Computed values

formula, space group, case, method, total magnetic moment per atom [μB per atom]
orthorhombic PdNi, "Pmmn, No. 59", -, PBE, 0.53
tetragonal LaMnAs, "P4/nmm, No. 129", "(100) surface, 10.0 Å film", r2SCAN+rVV10, 0.78